We ran r²SCAN+rVV10 on SiH₄ adsorbed on β-Si₃N₄(0001) carrying 6.0 F atoms and 6.0 NH groups per square nanometre (molecular adsorption, coverage 0.67 nm⁻²) (remark: not checked against measurements) and found that its adsorption energy (negative if bound) is -0.26 eV.
We ran r²SCAN+rVV10 on rock salt GaN with Gd on 4.17% of the cation sites (stress-free, one quasi-random Ga46Gd2N48 cell) (remark: this method missed its lab check) and found that its energy relative to the wurtzite phase is 831.7 meV per formula unit.
We ran r²SCAN with spin–orbit coupling on ε-ZrH₂ (space group #139) (cell and coordinates from the r²SCAN meta-GGA) and found that its mean Fermi velocity is 5.43 ×10⁵ m/s.
When (Sb + N)-doped rutile TiO₂ (8-f.u. cell, 2 Ti replaced with Sb, 2 O replaced with N) (lowest-energy configuration found, zero stress, space group Imm2) is calculated with r²SCAN+rVV10 (remark: not checked against measurements), the effective coordination number of Sb is 6, the largest displacement of Sb from its ideal site is 0.01 Å, the largest displacement of O from its ideal site is 0.07 Å and the largest displacement of N from its ideal site is 0.03 Å.
When the fragmentation of surface-bound Al(N(CH₃)₂)3Cl into Al(N(CH₃)₂)2Cl and N(CH₃)₂ adsorbates on the (110) face of RhAl with a mixed aluminum–rhodium top layer is calculated with optB88-vdW//rev-vdW-DF2 (remark: this method puts whole depositions too far uphill), the reaction energy (each species adsorbed separately) is -0.44 eV.
When gaseous Ru(CO)4(NCMe) (NCMe: acetonitrile) is calculated with PBE0-D3(BJ), the shortest Ru-C distance (centre to ligand) is 1.874 Å, the longest Ru-C distance (centre to ligand) is 1.940 Å, the Ru-N distance (centre to ligand) is 2.074 Å, the intrinsic atomic orbital charge on the central Ru is 0.54 e and the Bader charge on the central Ru is 0.78 e.
When the coherent (111) twin boundary in cubic gallium arsenide (GaAs) (space group #216) (twinned by rotation, not reflection, boundary recurring every 36 Å) is calculated with HSE06 on r²SCAN geometries (remark: not checked against measurements; a shift away from the gap comes only from the repetition), the calculated band gap narrowing is 0.001 eV, the valence band edge relative to the perfect crystal's is 0.009 eV and the conduction band edge relative to the perfect crystal's is 0.008 eV.
When oxygen vacancy with 2 incorporated hydrogen atoms near the interface of amorphous Al₂O₃ on amorphous InGaZn₄O₇ (0.7 Å into the a-Al₂O₃ from interface 1) is calculated with DFT (r2SCAN) (remark: one site in one model; shallow levels aren't counted; the passivant doesn't stay bonded at the defect; includes a wider rearrangement of the stack), the stable charge across the gap of amorphous InGaZn4O7 is 4 e.
We ran ωB97X-D3(BJ) on the gas-phase reaction Si(OCH3)3(CH2CH2CH3) + cyclo[OSiH2OSiH2OSiH2OSiH2] → Si(OCH3)2(CH2CH2CH3)(OSiH2OSiH2OSiH2OSiH2OCH3) (second reactant: a molecular model of a siloxane ring of four Si; surface modeled: silica) and found that its Si-O distance (broken bond, in the product) is 5.54 Å, its Si-O Mayer bond order (broken bond, in the product) is 0.00, its Si-O distance (shorter new bond in the product) is 1.62 Å, its Si-O Mayer bond order (shorter new bond in the product) is 1.13, its Si-O distance (longer new bond in the product) is 1.64 Å and its Si-O Mayer bond order (longer new bond in the product) is 1.18.
When an isolated system of one neutral fluorine atom and one neutral antimony atom (lowest-energy state found, μ > 0 for Sb(δ+) polarity) is calculated with scalar-relativistic r²SCAN, the dipole moment (0.2 Å apart) is -1.54 D, the dipole moment (0.25 Å apart) is -2.15 D, the dipole moment (0.3 Å apart) is -2.79 D, the dipole moment (0.35 Å apart) is -3.66 D, the dipole moment (0.4 Å apart) is -3.30 D and the dipole moment (0.45 Å apart) is -2.72 D.
We ran B2GP-PLYP-D3(BJ)//ωB97X-D3(BJ) on the gas-phase dissociative electron attachment e⁻ + ZrCl4(OMe2) → ZrCl3(OMe2)⁻ + Cl (remark: not checked against measurements; a ground state's spin is unsure) and found that its thermochemical threshold energy at 0 K is 4.09 eV.
We ran ωB97M-V//ωB97X-D3(BJ) on the gas-phase dissociation Hf(OEt)4⁺ → Hf(OEt)3 + OEt⁺ (rearranged) (remark: not checked against measurements) and found that its dissociation energy at 0 K is 2.53 eV.
When the bound vacancy–boron pair in cubic Mo (space group #229) (boron with 13 Mo in its first coordination shell) is calculated with PBEsol on rescaled r²SCAN geometries (remark: not checked against measurements), the binding energy of interstitial B to the vacancy (positive if they attract, without zero-point energy) is 2.74 eV and the binding energy of interstitial B to the vacancy (positive if they attract, with zero-point energy from r2SCAN) is 2.83 eV.
We ran ωB97M-V/SMD//B3LYP-D4 on the Si–O bond-breaking reaction of the SiO₂ model cluster SiF₃-OSiH₃ with HF and HCl in water (associative route in 1 M pre-associated etchant with 3 extra explicit solvent waters) (remark: this method missed its lab check) and found that its electronic energy of the third intermediate relative to the separated reactants (adduct) is -62.2 kJ/mol, its electronic energy of the fourth transition state relative to the separated reactants (Si-O breaks and H transfer) is -32.8 kJ/mol and its electronic energy of the product complex relative to the separated reactants is -47.3 kJ/mol.
We ran LDA on r²SCAN+rVV10 geometries on a (100)-oriented freestanding β-Ga₂O₃ (C2/m) film 6 cation layers thick (Miller indices referred to a 12.2 × 3.0 × 5.8 Å cell, 2×1 surface cell, 2 H₂O adsorbed per 35 Å² cell on each surface) (remark: the same calculation in r2SCAN+rVV10 missed its lab check) and found that its surface energy (mean of both faces, relative to the crystal and free H2O at 0 K) is -0.15 J/m² and its energy change from the bare film (per H2O taken up, negative if favorable) is -1.022 eV.
We ran BEEF-vdW on rescaled rev-vdW-DF2 geometries on B-substituted C54-TiSi₂(111) (Si-terminated, one Si → B, site depth 0.6 Å) (crystal axes a, b, c in order of increasing length) (remark: the same calculation in rev-vdW-DF2 missed its lab check on pure metals; the clean surface is partly reconstructed) and found that its substitution energy (B taken from gaseous BH3 minus 3/2 H2, Si returned to solid Si) is -0.09 eV and its segregation energy (from the like site 4.4 Å deep, negative if this site is favored) is -0.60 eV.
When a surface Zr atom (bonded to 6 O, and to S of the adsorbate; 1.7 Å below the adsorbate-free surface's top heavy atom; one of 2 alike) beside the adsorbed product of the step OH* + EtSH → SEt* + H2O on hydroxylated monoclinic ZrO₂ (-111) facet with 4.5 μ-OH groups per nm² (coverage 0.75 × 10¹⁴ cm⁻²) is calculated with PBEsol ΔSCF on r²SCAN+rVV10 geometries (remark: its lab check passed, but had no case like this; its calibration, in a metal, may not carry over; the product may have lower forms; less sure for a transition metal in a compound), the core-level Zr 3d5/2 binding energy (from the vacuum level of the adsorbate-free surface, calibrated to one measured line) is 185.68 eV.
When the Ru–vacancy pair moving on the Ni sublattice in B31 NiSi (path: the lowest for long-range travel along one line) is calculated with DFT-PBEsol (remark: a rival form or path lies close; not checked against measurements), the migration volume (positive if pressure raises the barrier) is 2.4 Å³, the slope of the migration barrier with tensile biaxial strain in the (001) plane is -18 meV/% and the slope of the migration barrier with tensile strain under uniaxial stress along [100] is 18 meV/%.
We ran r²SCAN+rVV10 on a full inhibitor layer of (dimethylamino)trimethylsilane (bound by SiMe3(NMe2) + H* → SiC3H9* + C2H7N) on a-HfO₂ slab with 6.7 surface OH per nm² (A = 1.19 nm², θ = 2.5 molecules nm⁻²) (remark: one patch of a glass that a learned potential made; sensitive to the site) and found that its mean length of the Si-O bonds to the surface is 1.66 Å, its mean Bader charge of a molecule's largest adsorbed fragment is 0.84 e and its change in the cell's dipole moment from the uninhibited surface (positive if its positive end points outward) is 0.16 e Å.
When the gas-phase reaction Zr(NEtMe)4 → ZrH(NEtMe)3 + MeN=CHMe is calculated with PBE0-D3(BJ), the magnitude of the transition state's imaginary frequency is 137 cm-1, the C-H distance in the transition state (breaking bond) is 2.072 Å, the Zr-N distance in the transition state (breaking bond) is 2.494 Å and the Zr-H distance in the transition state (forming bond) is 1.954 Å.
We ran harmonic transition-state theory on rev-vdW-DF2 on the surface reaction CO₂_ads → CO_ads + O_ads on single-crystal Ir(211) (remark: this method missed its lab check on barriers) and found that its log10 of the forward rate constant in s⁻¹ (200 °C) is 8.5, its log10 of the forward rate constant in s⁻¹ (300 °C) is 9.2, its log10 of the forward rate constant in s⁻¹ (400 °C) is 9.7, its log10 of the backward rate constant in s⁻¹ (300 °C, per site at unit coverages) is -2.3 and its log10 of the reaction probability per collision from the gas (300 °C) is -1.1.
We ran CCSD(T)//ωB97X-D3(BJ) on the gas-phase dissociative ionization e⁻ + GaMeF2 → GaMeF⁺ + F + 2 e⁻ (remark: not checked against measurements) and found that its thermochemical threshold energy at 0 K is 12.89 eV.
We ran r²SCAN-D4//ωB97X-D3(BJ) on the gas-phase ion-pair formation e⁻ + ZrF4(PMe3) → ZrF4⁻ + PMe3⁺ + e⁻ (remark: not checked against measurements) and found that its thermochemical threshold energy at 0 K is 7.79 eV.
We ran LAK with a full core hole on r²SCAN geometries on an O atom (neighbours Ga at 1.90 Å (which has 5 O), Ga at 1.91 Å (5 O), In at 2.16 Å (6 O), In at 2.26 Å (6 O)) in InGaZnO₄ in the amorphous phase (quenched structure 8, no defects, broadening of 1 eV, energy axis shifted so the ZnO peak matches experiment) (remark: such values missed their lab check; a learned potential made the glass) and found that its onset of the O K-edge absorption (where the cross-section reaches 0.25 Mb) is 532.43 eV, its centroid of the O K-edge absorption (over 528 to 548 eV) is 539.18 eV, its peak energy of the O K-edge absorption (1st of 2 peaks) is 534.2 eV and its peak energy of the O K-edge absorption (2nd of 2 peaks) is 540.7 eV.
We ran LAK on r²SCAN geometries on a Ga atom (bonded to 4 O; 3.49 Å from the defect) at an O vacancy holding one H (charge -1; as H on metal; the missing O was bonded to 1 In and 2 Ga; nearest metals Ga at 1.5 Å, Ga at 1.7 Å, In at 2.7 Å, Zn at 3.1 Å and In at 3.5 Å) in amorphous phase of In-Ga-Zn-O with 1:3:2 cation stoichiometry (remark: such values missed their lab check; a learned potential made the glass; metals trap two of the electrons, and in HSE06 such forms are almost never as stable as charge +1) and found that its quadrupole coupling C_Q of ⁷¹Ga is -13.9 MHz.
We ran DFT-PBEsol on monolayer GeSe in the SnS structure (biaxial strain of -1%, optimized from a polar starting geometry) (remark: not checked against measurements) and found that its lattice constant along the armchair axis is 4.030 Å, its lattice constant along the zigzag axis is 3.904 Å, its thickness between its outer atomic planes is 2.66 Å, its polar displacement of the metals along the armchair axis is 0.211 Å, its in-plane 2D polarization is 266 pC/m and its effective charge of a metal atom over its polar displacement is 6.2 e.
We ran B2GP-PLYP-D3(BJ)//ωB97X-D3(BJ) on gaseous Ni(C2H4)(CO)3 (name: tricarbonyl(ethylene)nickel) (remark: not checked against measurements; spin-contaminated) and found that its adiabatic electron affinity (the anion is in loosely held pieces) is -0.12 eV and its anion vertical detachment energy (the anion is in loosely held pieces) is 1.01 eV.
We ran ωB97M-V//r²SCAN+rVV10 on RuCp2 adsorbed on bare InP(110) (molecular adsorption, coverage 0.68 nm⁻²) (remark: the same calculation in r2SCAN+rVV10 missed its lab check) and found that its adsorption energy (negative if bound) is -0.86 eV.
We ran LC-ωPBE-D3(BJ)/SMD//B3LYP-D4 on Si–Si bond cleavage in SiH(SiH₃)(OH)-SiH₃ (a cluster model of silicon) via acid hydrolysis with aqueous H₃O⁺ (associative pathway, 3 additional explicit waters, etchant concentration 1 mol/L) (remark: this method missed its lab check; a structure keeps a stray imaginary mode; probably too high, as the hydronium must stay beside the bond) and found that its Gibbs energy of the intermediate relative to the separated reactants (adduct, 25 °C) is 44.1 kJ/mol.
We ran DFT (r2SCAN) on an N dangling bond (backed by two Si) near the interface of nitrided SiO2 on Si(110) (0.3 Å into the amorphous SiO2 from interface 2, total charge +1, reaction: among the atoms of N-H + H on an anion, a step that breaks Si-Si, Si-H, Si-H and N-H and forms Si-N, Si-Si and H-H) (remark: one path at one site in one model; a more direct path may be much lower; more than one step, with one saddle converged; a lower spin state wasn't relaxed; only H's modes are counted, with one too many at the saddle; not checked against measurements) and found that its zero-point correction to the forward barrier (with hydrogen) is 0.019 eV, its zero-point correction to the forward barrier (with deuterium) is 0.013 eV, its zero-point correction to the reverse barrier (with hydrogen) is 0.131 eV, its zero-point correction to the reverse barrier (with deuterium) is 0.093 eV, its zero-point correction to the reaction energy (with hydrogen) is -0.113 eV and its zero-point correction to the reaction energy (with deuterium) is -0.080 eV.
We ran r²SCAN+rVV10 on bis(ethylbenzene)molybdenum adsorbed on a full inhibitor layer of butanethiol (bound by BuSH → C4H9S* + ½ H2; 5.6 per nm²) on bare TiN(100) surface (1.78 nm² supercell) (remark: its electronic state is in doubt; the reference layer relaxed to a lower form) and found that its shortest distance from the molecule's H to an inhibitor's C is 2.68 Å, its height of the precursor's Mo above the undisturbed layer's top heavy atom is 4.5 Å and its net Bader charge of the adsorbed molecule is 0.17 e.
When a Hf vacancy in tetragonal hafnium silicide (Hf₂Si) (space group #140) is calculated with DFT (r2SCAN) (remark: this method missed its lab check on diffusion in compounds), the effective formation energy (stoichiometric crystal at 300 °C) is 4.04 eV.